## clean (0001) facet of α-Al2O3, reaction AlCl3* + pyridine(g) → AlCl3(py)* (py = pyridine) at a top Al atom (originally bonded to 3 O), 1.37 nm² cell
HSE06-D3(BJ)//r2SCAN+rVV10 results
remark: not checked against measurements; a state may be metastable
ligand-uptake reaction energy: 1.04 eV

## CoF2(110), reaction CoCl* + F* + SiCl4(g) → CoCl2* + SiFCl3(g) at a top Co atom (originally bonded to 5 F), 1.25 nm² cell
r2SCAN+rVV10 results
remark: not checked against measurements; a structure isn't fully relaxed
ligand-uptake reaction energy: -0.85 eV

## GaN(0001), with three F for every four top Ga atoms, reaction Ga(OCH3)* + F* + Si(CH3)3(OCH3)(g) → Ga(OCH3)2* + SiF(CH3)3(g) at a top Ga atom (originally bonded to 3 N and 3 F), 1.40 nm² cell
HSE06-D3(BJ)//r2SCAN+rVV10 results
remark: not checked against measurements; the polar slab has an unscreened field
ligand-uptake reaction energy: -0.74 eV

## β-phase ZrF4(-111), reaction Zr(NMe2)3* + F* + Ga(NMe2)3(g) → Zr(NMe2)4* + GaF(NMe2)2(g) at a top Zr atom (originally bonded to 6 F), 1.80 nm² cell
RPBE//r2SCAN+rVV10 results
remark: not checked against measurements; a state may be metastable
ligand-uptake reaction energy: 0.85 eV

## amorphous HfOF2 model, reaction Hf* + F* + SiH4(g) → HfH* + SiH3F(g) at a top Hf atom (originally bonded to 6 F), 1.39 nm² cell
rev-vdW-DF2//r2SCAN+rVV10 results
remark: not checked against measurements; one site of one small amorphous model
ligand-uptake reaction energy: 1.02 eV

## α-PdCl2 (110), reaction PdI* + Cl* + HI(g) → PdI2* + HCl(g) at a top Pd atom (originally bonded to 4 Cl), 1.55 nm² cell
rev-vdW-DF2//r2SCAN+rVV10 results
remark: not checked against measurements
ligand-uptake reaction energy: -0.69 eV

## (001) surface of SnF4, reaction Sn(dmae)2* + F* + Hdmae(g) → Sn(dmae)3* + HF(g) (dmae = 2-dimethylaminoethoxide) at a top Sn atom (originally bonded to 6 F), 1.65 nm² cell
RPBE//r2SCAN+rVV10 results
remark: not checked against measurements; a state may be metastable; crowded by its periodic images
ligand-uptake reaction energy: 0.65 eV

## (111) surface of CaF2, reaction CaI* + F* + SiI4(g) → CaI2* + SiFI3(g) at a top Ca atom (originally bonded to 7 F), 1.52 nm² cell
r2SCAN+rVV10 results
remark: not checked against measurements; a state may be metastable
ligand-uptake reaction energy: -0.56 eV

## fluorinated rutile SnO2(110) surface with F coverage of 9.3 nm⁻², reaction Sn* + F* + Hdmae(g) → Sn(dmae)* + HF(g) (dmae = 2-dimethylaminoethoxide) at a top Sn atom (originally bonded to 5 O and 1 F), 1.29 nm² cell
r2SCAN+rVV10 results
remark: not checked against measurements; a ligand is more a radical than an anion; a state may be metastable; its electronic state is in doubt; sensitive to the slab's thickness
ligand-uptake reaction energy: -0.70 eV

## ScF3(100) (6-fold coordinated site), reaction Sc* + F* + HI(g) → ScI* + HF(g) at a top Sc atom (originally bonded to 6 F), 1.62 nm² cell
HSE06-D3(BJ)//r2SCAN+rVV10 results
remark: not checked against measurements
ligand-uptake reaction energy: 0.08 eV

## (100) surface of AgCl, reaction Ag(CO)* + CO(g) → Ag(CO)2* at a top Ag atom (originally bonded to 4 Cl), 1.81 nm² cell
HSE06-D3(BJ)//r2SCAN+rVV10 results
remark: not checked against measurements; a state may be metastable; the whole slab distorted, so it may not be the real surface
ligand-uptake reaction energy: 0.05 eV

## α-AlF3(01-12) with one added AlF3 unit, reaction Al(CH3CN)* + CH3CN(g) → Al(CH3CN)2* at the added Al atom (originally bonded to 5 F), 1.92 nm² cell
rev-vdW-DF2//r2SCAN+rVV10 results
remark: not checked against measurements; a state may be metastable
ligand-uptake reaction energy: -1.53 eV

## amorphous GaF3 model, reaction Ga* + NH3(g) → Ga(NH3)* at a top Ga atom (originally bonded to 5 F), 1.39 nm² cell
RPBE//r2SCAN+rVV10 results
remark: not checked against measurements; one site of one small amorphous model
ligand-uptake reaction energy: -0.74 eV

## HfF4(100), reaction Hf* + F* + H2O(g) → Hf(OH)* + HF(g) at a top Hf atom (originally bonded to 6 F), 1.52 nm² cell
RPBE//r2SCAN+rVV10 results
remark: not checked against measurements
ligand-uptake reaction energy: 0.27 eV

## amorphous SiO2 (1.4 free OH per nm²), reaction Si(OiPr)2* + iPrOH(g) → Si(OiPr)3* + H* (on O) at a top Si atom (originally bonded to 4 O), 1.45 nm² cell
rev-vdW-DF2//r2SCAN+rVV10 results
remark: not checked against measurements; a state may be metastable; another Si also takes a fifth neighbour, which the equation doesn't show; one patch of a glass that a learned potential made; the site is in a strained three-membered ring; the surface is metastable, as it has a lower form
ligand-uptake reaction energy: -0.65 eV

## (110) surface of CuCl, reaction Cu* + pyridine(g) → Cu(py)* (py = pyridine) at a top Cu atom (originally bonded to 3 Cl), 1.60 nm² cell
ωB97M-V//r2SCAN+rVV10 results
remark: not checked against measurements; the whole slab distorted, so it may not be the real surface
ligand-uptake reaction energy: -1.17 eV